La2WO6 in Pmn21, W vacancy, site 2a at 0 0.25 0.52 by r2SCAN with HSE06 band edges -> zero phonon line (electron capture at charge -3) 2.18 eV, relaxation energy (electron capture at charge -3) 1.87 eV, mean phonon energy (electron capture at charge -3) 51 meV, lower bound on the Huang Rhys factor (electron capture at charge -3) 36.7, classical barrier to nonradiative capture (electron capture at charge -3) 0.01 eV
rhombohedral TiSc₂CaO₆ in R3, Sc_Ca center by r2SCAN with HSE06 band edges (remark: further charges may be stable; Its formation energy is below zero at every Fermi level, so either the crystal takes up this defect in bulk, or a competing phase that would limit it isn't listed) -> zero phonon line (hole capture at charge 0) 4.10 eV, relaxation energy (hole capture at charge 0) 0.94 eV, mean phonon energy (hole capture at charge 0) 71 meV, lower bound on the Huang Rhys factor (hole capture at charge 0) 13.3, classical barrier to nonradiative capture (hole capture at charge 0) 2.65 eV, emission peak if radiative (hole capture at charge 0) 3.16 eV
tetragonal AlGaSb₂ in P4̄m2, Hᵢ center by r2SCAN+rVV10 with HSE06 band edges -> zero phonon line (hole capture at charge 0) 0.76 eV, relaxation energy (hole capture at charge 0) 0.27 eV, mean phonon energy (hole capture at charge 0) 149 meV, classical barrier to nonradiative capture (hole capture at charge 0) 0.22 eV, emission peak if radiative (hole capture at charge 0) 0.48 eV, emission width at 300 K (hole capture at charge 0) 0.47 eV
orthorhombic Ba2SiO4 in Pnma, Pm on Ba's site, site 4c at 0.01 0.25 0.19 by HSE06 -> zero phonon line (hole capture at charge 0) 5.79 eV, relaxation energy (hole capture at charge 0) 1.26 eV, mean phonon energy (hole capture at charge 0) 47 meV, classical barrier to nonradiative capture (hole capture at charge 0) 4.05 eV, emission peak if radiative (hole capture at charge 0) 4.52 eV, emission width at 300 K (hole capture at charge 0) 0.68 eV
zinc aluminate spinel, Mg_Al center by r2SCAN with HSE06 band edges (remark: further charges may be stable) -> zero phonon line (electron capture at charge 0) 4.92 eV, relaxation energy (electron capture at charge 0) 0.88 eV, mean phonon energy (electron capture at charge 0) 74 meV, lower bound on the Huang Rhys factor (electron capture at charge 0) 11.8, classical barrier to nonradiative capture (electron capture at charge 0) 4.66 eV, emission peak if radiative (electron capture at charge 0) 4.04 eV
tetragonal Nd₄Na₅Si₄O₁₆F in I4̄, V_O center, at (x, y, z) = (0.05, 0.18, 0.22), Wyckoff 8g by r2SCAN with HSE06 band edges (remark: further charges may be stable) -> zero phonon line (hole capture at charge 0) 3.18 eV, relaxation energy (hole capture at charge 0) 1.37 eV, mean phonon energy (hole capture at charge 0) 65 meV, lower bound on the Huang Rhys factor (hole capture at charge 0) 21.1, classical barrier to nonradiative capture (hole capture at charge 0) 0.59 eV, emission peak if radiative (hole capture at charge 0) 1.80 eV
triclinic V₄Bi₆CaO₂₀ in P1̄, Vac_O center, crystallographic site 2i, (x, y, z) = (0.06, 0.81, 0.42) by r2SCAN with HSE06 band edges (remark: further charges may be stable) -> zero phonon line (hole capture at charge +1) 3.08 eV, relaxation energy (hole capture at charge +1) 0.72 eV, mean phonon energy (hole capture at charge +1) 75 meV, lower bound on the Huang Rhys factor (hole capture at charge +1) 9.6, classical barrier to nonradiative capture (hole capture at charge +1) 1.92 eV, emission peak if radiative (hole capture at charge +1) 2.36 eV
monoclinic GaLaTe₂ in P2₁/m, O_Te center, Wyck. 2e, frac. coords [0.7, 0.25, 0.42] by r2SCAN+rVV10 with HSE06 band edges (remark: further charges may be stable) -> zero phonon line (hole capture at charge -2) 1.16 eV, relaxation energy (hole capture at charge -2) 0.33 eV, mean phonon energy (hole capture at charge -2) 14 meV, lower bound on the Huang Rhys factor (hole capture at charge -2) 22.7, classical barrier to nonradiative capture (hole capture at charge -2) 0.53 eV, emission peak if radiative (hole capture at charge -2) 0.83 eV